[r2SCAN+rVV10] bare hexagonal La2O3(0001), F atom (bonded to 3 La of the surface) of reacted HF (split into F (on La) and H (on O)), coverage 0.83 per nm² (remark: other products may be lower): shortest bond length F-La (to the surface) = 2.48 Å, longest bond length F-La (to the surface) = 2.92 Å, height above the adsorbate-free surface's top heavy atom = 0.9 Å